DFT results

formula; symmetry; case; theory; remark; result
LaMnSiN; P4/nmm; Zn substituting for Mn, 1 in 8; r²SCAN; -; "density of states within about 0.4 eV of the Fermi level 0.397 states/eV per atom; spin polarisation near the Fermi level -15.27 %; net spin moment of the cell 14.03 μB; largest spin moment on one atom 2.494 μB"
Y6Pd3In22Sn2; P2, No. 3; mid pair; PET-MAD-S 1.6 (machine-learned potential); -; interaction energy of the pair (negative for attraction) 0.219 eV
ordered Mg0.4Zn0.6Se0.8Te0.2; R3m, No. 160; neutral vacancy on the magnesium sublattice (next to 1 Se and 3 Te), 40-atom supercell, referenced to the pure elements; r2SCAN+D3(BJ); doubtful; formation energy 3.31 eV
Ag2MnCr2S6(110); C2/m, No. 12; 10.1-Å-thick slab; GGA-PBEsol; -; largest spin moment on one atom 2.985 μB
ZnSiO3(11-20); R3m, No. 160; 7.8-Å-thick slab; GGA-PBEsol; -; calculated band gap 2.75 eV
MgCd2Cl6; C2/m, No. 12; -; r2SCAN+D3(BJ); -; volume 24.0 Å³/atom
Ti2Cr2C3N; R-3m, No. 166; -; HSE; -; density of states within about 0.4 eV of the Fermi level 0.332 states/eV per atom
TiV2Cr(110); P4/mmm, No. 123; 4.1-Å-thick slab; GGA-PBEsol; -; calculated band gap 0.00 eV
In6N2P3Sb; Pm; neutral In-on-P antisite (site 1 of 3), 24-atom cell; HSE; -; density of states within about 0.4 eV of the Fermi level 0.202 states/eV per atom
Ag4CuIn; Cm, No. 8; neutral vacancy on the indium sublattice (12-fold site), 36-atom supercell, referenced to the pure elements; OFR2; doubtful: it includes the strain energy of another functional's geometry; formation energy 0.72 eV
ZrTaSn2S8; P2/m, No. 10; -; r2SCAN+D3(BJ); -; "lattice constant a 6.220 Å; lattice constant b 3.579 Å; lattice constant c 11.78 Å"
RbLiZnO2; C2/m, No. 12; substitutional gold on the zinc site, 1/6 substitution; LDA; -; "net spin moment of the cell 1 μB; largest spin moment on one atom 0.271 μB"